Computed values

| Formula | Case | Theory | Remark | Quadrupole coupling C_Q of ¹⁷O [MHz] |
|---|---|---|---|---|
| amorphous InGaZnO$_{4}$ (a-InGaZnO$_{4}$) | O atom (bonded to 1 In, 1 Ga and 1 Zn; 3.02 Å from the defect) at an O vacancy (charge 0; the missing O was bonded to 1 In and 3 Zn; nearest metals Zn at 1.7 Å, Zn at 1.9 Å, In at 2.0 Å, Zn at 2.5 Å and Ga at 3.5 Å) | HSE06 on r2SCAN geometries | such values missed their lab check; a learned potential made the glass; it may ionize in a larger cell; the sign means little, as η is near 1 | 5.40 |